Simulation summary

| Formula | System | Method | Remark | Result |
|---|---|---|---|---|
| reaction Ru(cyclo[CH2CHCHCHCHCH])(cymene)* → Ru(cymene)* + cyclo[CH2CHCHCHCHCH]* on Ru(10-11) | cymene: p-cymene | harmonic transition-state theory on r2SCAN+rVV10//rev-vdW-DF2 | the same calculation in rev-vdW-DF2 missed its lab check on barriers; the barrier may be too low, as DFT didn't follow the whole path; the barrier may be far too high, as the path may not begin at the reactant's lowest pose | log10 kf(200 °C) in s⁻¹ 2.1; log10 kf(300 °C) in s⁻¹ 4.1; log10 kf(400 °C) in s⁻¹ 5.5; lg(k_rev/s⁻¹) at 300 °C, site-normalised, unit coverages 0.6 |
| reaction CH₂* + O* → CH* + OH* on the Rh(211) surface | - | harmonic transition-state theory on optB88-vdW//rev-vdW-DF2 | the same calculation in rev-vdW-DF2 missed its lab check on barriers | log10(kf/s⁻¹) at 200 °C, per site at unit coverages 2.4; log10(kf/s⁻¹) at 300 °C, per site at unit coverages 4.1; log10(kf/s⁻¹) at 400 °C, per site at unit coverages 5.3; lg(k_rev/s⁻¹) at 300 °C, site-normalised, unit coverages -0.3 |
| CHCHO* dissociation into HCO* and CH* on Mo(111) | - | harmonic transition-state theory on optB88-vdW//rev-vdW-DF2 | the same calculation in rev-vdW-DF2 missed its lab check on barriers | log10 kf(200 °C) in s⁻¹ 4.5; log10 kf(300 °C) in s⁻¹ 5.9; log10 kf(400 °C) in s⁻¹ 6.9; lg(k_rev/s⁻¹) at 300 °C, site-normalised, unit coverages 9.0 |
| the reaction SiH2OC(CH3)(CHC(CH3)(O))* → SiHOC(CH3)(CHC(CH3)(O))* + H* on Si-terminated NiSi2(111) | - | harmonic transition-state theory on rev-vdW-DF2 | this method missed its lab check on barriers | log10 kf(200 °C) in s⁻¹ 7.7; log10 kf(300 °C) in s⁻¹ 8.6; log10 kf(400 °C) in s⁻¹ 9.2; lg(k_rev/s⁻¹) at 300 °C, site-normalised, unit coverages 7.0 |